First-principles data

formula & space group & system & theory & remark & result \\
\hline
Al$_{7}$P$_{6}$Sb & Cm, No. 8 & under uniaxial strain of +1.5% in the [010] direction & DSH & - & computed smallest direct gap 1.473 eV \\
Ti$_{10}$B$_{5}$CSi$_{4}$ & Pm, No. 6 & - & DFT-HSE06 & - & computed electronic band gap 0.00 eV \\
Ga$_{2}$CdZnBa & Imm2, No. 44 & - & DFT-PBEsol & - & volume per atom 22.7 Å3/atom \\
B2 W$_{0.5}$Mo$_{0.5}$ & Pm$\bar{3}$m, No. 221 & - & DFT-PBEsol & without LO-TO splitting & highest-frequency Γ mode without LO–TO splitting 189 cm-1 \\
H$_{8}$TiN$_{2}$F$_{6}$ & P$\bar{3}$m1, No. 164 & under 1 GPa & r²SCAN+D3(BJ) & - & computed electronic band gap 5.49 eV \\
NaBrF$_{2}$ & R$\bar{3}$m, No. 166 & - & GLLB-SC & doubtful: the differences between the cells may be largely numerical noise or rounding & average electron effective mass 1.16 m0 \\
Co$_{2}$ZrSi$_{3}$ & I4/mmm, No. 139 & - & DFT-r2SCAN & - & volume per atom 13.8 Å3/atom \\
ZnIrLaCa & Amm2, No. 38 & under uniaxial strain of -2.25% in the [001] direction & DFT-r2SCAN & - & maximum distance from Ca to its first-shell neighbors 3.197 Å; mean transverse strain ε$_{trans}$ 0.636 % \\
Ag$_{2}$CoLa$_{4}$ & C2/m, No. 12 & under 6 GPa & DFT-HSE06 & - & computed electronic band gap 0.00 eV \\
Ca$_{4}$Mg$_{2}$As$_{2}$BiSb & Cm, No. 8 & under uniaxial strain of -0.5% in the [001] direction & DFT-r2SCAN & - & maximum distance from Bi to its first-shell neighbors 3.306 Å \\
NiTiSi$_{3}$ & Cmmm, No. 65 & - & PET-OMat-S (machine-learned potential) & - & volume per atom 14.3 Å3/atom \\
LaZnGa & Ima2 & - & DFT-PBEsol & - & polycrystalline shear wave velocity 2.460 km/s; θ$_{D}$ from elastic constants 291.0 K \\
Cu$_{3}$SrGe$_{4}$O$_{12}$ & Im$\bar{3}$, No. 204 & +2% (001) biaxial strain & PET-OMat-S (machine-learned potential) & - & ΔE vs. the undeformed cell 9.179 meV atom⁻¹; average in-plane stress (tensile positive) 7.077 GPa \\
Cu$_{3}$CaO$_{4}$ & Cmmm, No. 65 & under uniaxial strain of -0.5% in the [010] direction & DFT-r2SCAN & - & maximum spin magnetic moment on a single atom 0.572 μB; ΔE vs. the undeformed cell 0.307 meV atom⁻¹; tension-positive uniaxial stress -1.645 GPa \\
Ba5BiPO2 & Cm & - & DFT-HSE06 & - & D$_{calc}$ 5.438 g/cm3; average nearest-neighbor distance 2.707 Å; unit cell dimension a 14.34 Å; unit cell dimension b 5.486 Å; lattice parameter c 7.845 Å; lattice angle β of the conventional cell 108.4 ° \\
VTa2NiSi4 & Pmm2 & at 3 GPa & DFT-HSE06 & - & computed electronic band gap 0.00 eV \\